First-principles data

Compound  Case  Functional  Remark  Intensity-weighted centroid of the harmonic frequencies [1/cm]
α-cristobalite SiO2(101) with 4.9 single silanols per nm²  band of the Si-O stretch of OH bonded to Si (mixed with the motion of the slab's own bonds; 3 modes per cell) at the reacting site after the step O-H* + HfBr4 → O-HfBr3* + HBr, 1.6 nm² cell  rev-vdW-DF2  such values missed their lab check in r2SCAN+rVV10; the product may have lower forms  944